ThCo2B2C (I4/mmm) by phonons alone in PBEsol, at 300 K → electron λ_mfp(300 K) 11.3 nm
perovskite-type Sc₃InB by phonons alone in PBEsol, at 300 K → electron λ_mfp(300 K) 2.3 nm
PbNbSe₂ (#194) by phonons alone in PBEsol, at 300 K → electron λ_mfp(300 K) 8.3 nm
K₂PtC₆Sb₂ (#164) by phonons alone in PBEsol, at 300 K → electron λ_mfp(300 K) 11.8 nm
Nb₃Bi (#223) by phonons alone in PBEsol, at 300 K → electron λ_mfp(300 K) 4.6 nm
Pd4Be3 (P4/mmm) by phonons alone in PBEsol, at 300 K → electron λ_mfp(300 K) 26.5 nm
Na3HgTl (R3m) by phonons alone in PBEsol, at 300 K → electron λ_mfp(300 K) 6.0 nm
Zr₂PbC MAX phase by phonons alone in PBEsol, at 300 K → electron λ_mfp(300 K) 8.4 nm
PdTe₂ (#164) by phonons alone in PBEsol, at 300 K → electron λ_mfp(300 K) 8.3 nm
Zr₂TlC MAX phase by phonons alone in PBEsol, at 300 K → electron λ_mfp(300 K) 15.9 nm
La₃Th (#123) by phonons alone in PBEsol, at 300 K → electron λ_mfp(300 K) 1.4 nm
ThRh₂Ge₂ (#139) by phonons alone in PBEsol, at 300 K → electron λ_mfp(300 K) 5.9 nm
LiLaSbAs (#129) by phonons alone in PBEsol, at 300 K → electron λ_mfp(300 K) 24.3 nm
Li₂Ag₃H (#164) by phonons alone in PBEsol, at 300 K → electron λ_mfp(300 K) 28.4 nm
CaLaMg2 (Fm-3m) by phonons alone in PBEsol, at 300 K → electron λ_mfp(300 K) 4.0 nm
YRu2P2 (I4/mmm) by phonons alone in PBEsol, at 300 K → electron λ_mfp(300 K) 9.7 nm